First-principles data

antiperovskite Ba3SnO in Pm-3m, S substituting for O, 1 in 8 by optB86b-vdW (remark: doubtful: it includes the strain energy of another functional's geometry) => energy of substitution 2.44 eV
Cd3Ga2HfO8 in Cm, neutral Hf_Cd center (site 3 of 3), 28 atoms/cell by HSE12 => theoretical widest band gap in the vicinity of the Fermi level 2.174 eV, theoretical energy of the lowest unoccupied state relative to the highest occupied state 1.215 eV